Benchmark for Ca2Al2O5 (Ima2)

Density: expt.: 3.481 g/cm³ (X-ray density); 3480 kg/m³, or 3.48 g/cm³ (orthorhombic, prepared at 2500 MPa, X-ray density) | calculated: PBE 3.41 g/cm³; HSE06 3.5 g/cm³; r2SCAN 3.5 g/cm³; r2SCAN+rVV10 3.53 g/cm³